Au2NiRhO4 (space group R-3m) (1 + 1 superlattice) was studied in DFT-PBEsol (remark: doubtful: two programs disagree under PBEsol), where its largest on-site spin moment equals 0.691 μB.

tetragonal As1 In4 P2 Sb1 (space group I4̄, No. 82) was studied in DFT (r2SCAN), where its E_form equals -0.32 eV atom⁻¹.

Within hybrid DFT (HSE06), anatase-type zirconium oxide is found to have a calculated bandgap energy of 5.59 eV. Measurements on ZrO2 (phase not stated) find a band gap of 5.8 eV.

rhombohedral Mo3 Sn2 V3 (space group R32, No. 155) (m/n superlattice, m = 1, n = 1) was studied in HLE17, where its near-Fermi-level density of states (DOS, window half-width ≈ 0.4 eV) equals 0.747 states/eV per atom.

tetragonal Fe4 Ge1 Mn2 Si1 (space group P4/mmm, No. 123) (m/n superlattice, m = 1, n = 1) was studied in DFT (r2SCAN) (remark: doubtful), where its atomic volume equals 12.1 Å³/atom.

Within LAK, cubic Au1 Mg1 Y2 (space group Fm3̄m, No. 225) (remark: doubtful: it includes the strain energy of another functional's geometry) is found to have an E_form of -0.43 eV atom⁻¹.

Fe2Co4ZnSi (space group P4/nmm) (2 + 2 superlattice) was studied in DFT (r2SCAN), where its net magnetic moment μ equals 1.32 μB per atom.

Within DFT (r2SCAN), monoclinic C1 Cd2 Si1 Ti4 (space group P2/c, No. 13) (m/n superlattice, m = 2, n = 2) is found to have an atomic volume of 17.0 Å³/atom.

orthorhombic Co1 Ni3 S2 Se2 (space group Cmm2, No. 35) (m/n superlattice, m = 1, n = 1) was studied in PBEsol+DMFT, where its calculated bandgap energy equals 0.00 eV.

Within PBEsol+DMFT, cubic Co4 Hf1 Pt1 (space group F4̄3m, No. 216) is found to have a largest persistent d-electron local moment in the paramagnet of 0.670 μB, a largest equal-time local magnetic moment of any d shell of 1.548 μB and a ratio of the quasiparticle effective mass to the band mass of 1.992.

Within PET-OMat-S (machine-learned potential), Pt2Si (space group I4/mmm) is found to have a C44 of 54.15 GPa, a VRH Poisson's ratio of 0.369, a longitudinal acoustic velocity (polycrystalline average) of 4.394 km s⁻¹, a transverse sound velocity v_t of the polycrystalline aggregate of 2.002 km s⁻¹ and a Debye temperature derived from elastic moduli of 268.1 K.

tetragonal Ba1 Mg2 Sb2 (space group I4/mmm, No. 139) was studied in DFT-PBEsol, where its E_onset (α = 10 μm⁻¹) equals 1.475 eV, its reflectance at 589 nm equals 43.85 %, its index of refraction at 589 nm equals 4.356, its k at 589 nm equals 1.530, its index of refraction at 193 nm equals 0.633 and its k at 193 nm equals 1.977.

Within DFT (r2SCAN), U2SOTe2 (space group P-4m2) (1 + 1 superlattice) is found to have an atomic volume of 23.1 Å³/atom.

tetragonal Fe4 Nb1 Pt2 Ta1 (space group P4/mmm, No. 123) (m/n superlattice, m = 1, n = 1) was studied in WC, where its near-Fermi-level density of states (DOS, window half-width ≈ 0.4 eV) equals 0.894 states/eV per atom, its spin polarization ratio near the Fermi energy equals -46.35 % and its largest on-site spin moment equals 1.606 μB.

tetragonal Mg1 Mn1 Se2 (space group P4/nmm, No. 129) (m/n superlattice, m = 2, n = 2) was studied in PET-OMat-S (machine-learned potential) (remark: not the ground state), where its G_VRH equals 36.35 GPa, its E_VRH equals 91.68 GPa, its VRH Poisson's ratio equals 0.261, its longitudinal acoustic velocity (polycrystalline average) equals 4.856 km s⁻¹, its transverse sound velocity v_t of the polycrystalline aggregate equals 2.761 km s⁻¹ and its Debye temperature derived from elastic moduli equals 333.1 K.

Within DFT (r2SCAN), CaNiPdGeSi (space group Pma2) (2 + 2 superlattice) is found to have a density of 6.047 g cm⁻³, an average distance from each atom to its closest neighbor of 2.501 angstrom, a unit cell dimension a of 5.855 angstrom, a b lattice parameter of 9.669 angstrom, a c of 5.936 angstrom and an average bond length from Ni to its 4 closest atoms of 2.335 angstrom.